Calculated properties

When a W_{Se}^{0} center (site 3 of 7) in triclinic ordered WReS0.5Se3.5 in P1, #1 (24-atom cell) is calculated with DFT-LDA (remark: doubtful: the cells may differ in a second way, such as a distortion that only some of them made, so their differences needn't come from the stated change), the electronic density of states near the Fermi level (within about 0.4 eV) is 0.400 states/eV per atom.

We ran DFT (PBEsol) on a Si_{Cu}^{0} center in tetragonal ordered Zr0.5Ti0.5CuSi2 in P4mm, #99 (32-atom cell) and found that its electronic density of states near the Fermi level (within about 0.4 eV) is 0.265 states/eV per atom.

When orthorhombic In2Al2NAs3 in Amm2, #38 is calculated with r2SCAN+D3(BJ), the electronic density of states near the Fermi level (within about 0.4 eV) is 0.146 states/eV per atom.

We ran HISS on a neutral Sn vacancy (site 5 of 7) in SnGe in R3m (42-atom cell) and found that its electronic density of states near the Fermi level (within about 0.4 eV) is 0.155 states/eV per atom.

We ran HSEsol on a K_{Sr} center (13-fold site) in tetragonal ordered Ba0.5Sr1.5Zn in P4mm, #99 (1 in 12) and found that its electronic density of states near the Fermi level (within about 0.4 eV) is 0.790 states/eV per atom.

We ran DFT (PBEsol) on Sr3Pd in Cmcm and found that its electronic density of states near the Fermi level (within about 0.4 eV) is 0.683 states/eV per atom.

We ran DFT (PBEsol) on a Ru_{Fe} center in cubic V2MoFe in Fm-3m, #225 (1 in 8) and found that its electronic density of states near the Fermi level (within about 0.4 eV) is 0.772 states/eV per atom.

We ran DFT-LDA on cubic RhZn7 in Fm-3m, #225 and found that its electronic density of states near the Fermi level (within about 0.4 eV) is 0.328 states/eV per atom.

We ran SG4 on an In_{Ga} center (8-fold site) in orthorhombic Y2Pt4ZnGa3 in C222, #21 (1 in 9) and found that its electronic density of states near the Fermi level (within about 0.4 eV) is 0.457 states/eV per atom.

When Ta8Nb2C7S in Cc (far pair) is calculated with r2SCAN+SOC, the electronic density of states near the Fermi level (within about 0.4 eV) is 0.343 states/eV per atom.

When rhombohedral ordered AlP0.5As0.5 in R-3m, #166 is calculated with r2SCAN meta-GGA, the electronic density of states near the Fermi level (within about 0.4 eV) is 0.279 states/eV per atom.

We ran BEEF-vdW on Tl substituting for In (site 2 of 3) in Ba2Pd3AgIn4 in C222 (1 in 12) and found that its electronic density of states near the Fermi level (within about 0.4 eV) is 0.598 states/eV per atom.

We ran DFT-LDA on tetragonal ZrIn2Ga in P4/mmm, #123 and found that its electronic density of states near the Fermi level (within about 0.4 eV) is 0.436 states/eV per atom.

We ran TASK on monoclinic Ni2Al5 in C2/c, #15 and found that its electronic density of states near the Fermi level (within about 0.4 eV) is 0.254 states/eV per atom.

We ran GAM on hexagonal Mg4LaCu in P-62m, #189 and found that its electronic density of states near the Fermi level (within about 0.4 eV) is 0.763 states/eV per atom.

When ScHfPt4In2 in P-6m2 is calculated with DFT (PBEsol), the electronic density of states near the Fermi level (within about 0.4 eV) is 0.505 states/eV per atom.

We ran HSE06 hybrid DFT on W substituting for Ni in Ni3In in P63/mmc (1 in 18) and found that its electronic density of states near the Fermi level (within about 0.4 eV) is 0.286 states/eV per atom, its spin polarisation in the vicinity of the Fermi level is -2.88 %, its total magnetic moment per cell is 11.88 Bohr magnetons and its largest on-site spin moment is 1.035 Bohr magnetons.

We ran optB88-vdW on a Ru_{Mn} center in tetragonal MnSn2 in I4/mcm, #140 (25% Ru) and found that its electronic density of states near the Fermi level (within about 0.4 eV) is 0.599 states/eV per atom, its spin polarisation in the vicinity of the Fermi level is -23.60 %, its total magnetic moment per cell is 7.403 Bohr magnetons and its largest on-site spin moment is 3.059 Bohr magnetons.

We ran DFT-LDA on rhombohedral YAg in R-3m, #166 and found that its electronic density of states near the Fermi level (within about 0.4 eV) is 0.828 states/eV per atom.

We ran MN12-SX on a neutral As vacancy in B6N3P2As in P3m1 (48-atom cell) and found that its electronic density of states near the Fermi level (within about 0.4 eV) is 0.056 states/eV per atom.

We ran r2SCAN meta-GGA on orthorhombic Hf2O in Pnnm, #58 and found that its electronic density of states near the Fermi level (within about 0.4 eV) is 0.318 states/eV per atom, its Hill-averaged shear modulus GH is 120.1 GPa, its VRH-averaged elastic modulus E is 295.5 GPa, its isotropic Poisson ratio (VRH) is 0.230, its speed of sound (longitudinal, polycrystalline) is 5.029 km/s and its transverse sound velocity vt of the polycrystalline aggregate is 2.978 km/s.

When a C_{B} center (10-fold site) in orthorhombic Mo5B3 in Fmmm, #69 (1 in 12) is calculated with DFT (PBEsol), the electronic density of states near the Fermi level (within about 0.4 eV) is 0.528 states/eV per atom.

We ran SG4 on NbSn4S8Se2 in P-3m1 and found that its electronic density of states near the Fermi level (within about 0.4 eV) is 0.186 states/eV per atom.

We ran AM05 on a S_{B} center in hexagonal Pt3B in P6322, #182 (1 in 6) and found that its electronic density of states near the Fermi level (within about 0.4 eV) is 0.510 states/eV per atom.